Computed values

| compound | space group | theory | remark | result | expt. |
|---|---|---|---|---|---|
| SrAs2O6 | P-31m | HSE | - | calculated minimum direct energy gap 5.87 eV; calculated band gap in the presence of spin-orbit coupling 5.60 eV | - |
| NiPdTe6 | R-3, No. 148 | r²SCAN+rVV10 | - | mean atomic volume 24.6 Å³/atom | - |
| Mg3Cr3O8 | R-3m, No. 166 | r²SCAN+U | - | total magnetic moment per atom 0.57 μB/atom | - |
| WFe2Pt | I-4m2, No. 119 | r²SCAN | - | reflectance at 450 nm 57 %; reflectance at 550 nm 55 %; reflectance at 633 nm 56 %; reflectance at 650 nm 55 % | - |
| Tl2MoO4 | C2, No. 5 | r²SCAN with spin–orbit coupling | - | spin-splitting energy ΔE (VB) 0.00 meV; CB spin splitting 100 meV | - |
| C4H8N2O | P2_1/c, No. 14 | r²SCAN+rVV10 | - | energy offset between the first and second valence bands 0.00 eV | - |
| Ca5Si2O8(CO3) | P21/c | r²SCAN shifted to the HSE06 gap | - | long-wavelength limit of the optical refractive index n∞ 1.68; ion-clamped dielectric constant 2.81; real part of the complex refractive index at 589 nm 1.69; optical anisotropy Δn in the long-wavelength limit 0.040; birefringence at 589 nm 0.042; Abbe coefficient 61 | refractive index = 1.672 (paraspurrite, at 589 nm), size of the birefringence = 0.04 (spurrite, at 589 nm, biaxial, gamma minus alpha) |
| MgBeTe2 | Pmn2_1, No. 31 | r²SCAN+rVV10 | - | ratio of bulk modulus to shear modulus 2.11; P-wave velocity VP 4.21 km/s; vt 2.27 km/s; Debye-averaged speed of sound 2.53 km/s; Debye temperature 250 K; theoretical minimum κL 0.54 W/(m·K) | - |
| KLiCu2Se2 | P-3m1, No. 164 | r²SCAN shifted to the HSE06 gap | - | long-wavelength limit of the optical refractive index n∞ 2.55; ion-clamped dielectric constant 6.50; real part of the complex refractive index at 589 nm 2.87; optical anisotropy Δn in the long-wavelength limit 0.368; birefringence at 589 nm 0.613; E_onset (direct absorption, α = 1/μm) 1.51 eV | - |
| La2MgGa4Al3 | P-4m2, No. 115 | r²SCAN | - | CIELAB lightness 82; color coordinate a* 0.00; colour coordinate b* -1; C* (CIELAB color) 1 | - |
| Y4PdCu3 | Pmm2, No. 25 | r²SCAN | - | Re(ε) at 633 nm -8.1; Im(ε) at 633 nm 12 | - |
| Y2Ag3Ga | Pmm2, No. 25 | r²SCAN | - | average Bader volume per Y atom 16.5 Å³; average Bader volume per Ag atom 24.6 Å³; average Bader volume per Ga atom 22.6 Å³ | - |
| Sc5NbGa6 | C2/m | r²SCAN | - | elastic constant C44 73.5 GPa; elastic constant C55 35.1 GPa; elastic constant C66 63.4 GPa; elastic constant C15 24.6 GPa; elastic constant C25 4.9 GPa; elastic constant C35 -18.5 GPa | - |
| CaPd2Sn | P6_3/mmc, No. 194 | r²SCAN | - | D(EF) 0.52 per eV per atom | - |
| Sc2FeGa8 | P4/mmm, No. 123 | r²SCAN | - | mean atomic volume 16.4 Å³/atom | - |
| Sc6ZrIn3 | P2_1/m, No. 11 | r²SCAN | - | maximum sphere-projected spin moment 0.39 μB | - |
| C3H2F3N3S | P2_1/c, No. 14 | r²SCAN+rVV10 | - | ΔHf -0.56 eV atom⁻¹ | - |
| Zr4AlSn | I422, No. 97 | r²SCAN | - | free-carrier plasma energy without interband screening 3.05 eV; smallest principal value of unscreened ħω_p 2.92 eV; first (lowest) plasmon energy 16.09 eV; solar absorptance αs (opaque) 45 %; light transmittance τv of a 10 nm layer 24 %; width of the hyperbolic region 0.00 eV | - |
| Y2Ni3CuSn4 | P-4m2, No. 115 | r²SCAN | - | plasma frequency ωp 4.89 eV; r.m.s. Fermi speed 6.74 ×10⁵ m/s; ρ·λ 14.1 ×10⁻¹⁶ Ω m²; plasma frequency along the direction where it is lowest 4.34 eV; largest intraband plasma frequency 5.14 eV; best-axis ρλ 12.5 ×10⁻¹⁶ Ω m² | - |
| Au3SnBi | P2_1/c, No. 14 | r²SCAN | - | gold 5d density of states at the Fermi energy per eV per gold atom 0.090; tin 5s density of states at the Fermi energy per eV per tin atom 0.085; tin 5p density of states at the Fermi energy per eV per tin atom 0.47; bismuth 6s density of states at the Fermi energy per eV per bismuth atom 0.023; bismuth 6p density of states at the Fermi energy per eV per bismuth atom 0.58 | - |
| CeNH | F-43m | r²SCAN | - | energy of the next conduction band above the lowest one 0.00 eV; hole effective mass mp* 1.1 mₑ; hole DOS effective mass 5.7 mₑ; effective density of states in the valence band at 300 K 3.4e+20 cm⁻³; energy offset between the first and second valence bands 0.00 eV | - |
| Fr3Cm(PO4)2 | P-3m1, No. 164 | r²SCAN shifted to the HSE06 gap | - | E_onset (direct absorption, α = 1/μm) 6.24 eV; calculated excess of the optical onset over the energy gap 0.65 eV; E_onset (direct absorption, α = 10/μm) 7.31 eV; direct absorption coefficient at 589 nm 0.00 per μm; maximum theoretical PV efficiency for a 0.5-micrometer-thick absorber (direct absorption only) 0.0 % | - |
| Pd5Cu2Au4 | C2/m, No. 12 | r²SCAN | - | D(EF) 0.48 per eV per atom | - |
| Hf2Co5GaB2 | P4/mbm | r²SCAN | metallic, and in good metals electrons carry most of the heat | ratio of bulk modulus to shear modulus 1.86; P-wave velocity VP 5.81 km/s; vt 3.25 km/s; Debye-averaged speed of sound 3.62 km/s; Debye temperature 480 K; theoretical minimum κL 1.4 W/(m·K) | - |